First-principles data

## F_O in low-density a-InGaZnO4 (5.24 g/cm³), at an O site originally bonded to Zn at 1.99 Å, Zn at 2.00 Å, In at 2.05 Å, In at 2.16 Å, Fermi level at the conduction band minimum, against ½F2 and ½O2
DD-PBE0 results
remark: a learned potential made the glass; not checked against measurements; one site in one model; the ion has left its site, so it's more like an interstitial near a neutral vacancy
formation energy (charge -1): -0.60 eV